At the rev-vdW-DF2 level, CHCHCCHCHCO adsorbed on Rh(100) (remark: this method missed its lab check) shows a ΔE_f (vs. CH4(g), H2O(g), H2(g)) of 5.00 eV. At the PBEsol on r2SCAN geometries level, Be substituting for Si (Be(Si)) in cubic trimolybdenum silicide (space group Pm-3n) (remark: not checked against measurements) shows a Be impurity formation energy, referenced to bulk Be and bulk Si of 1.08 eV.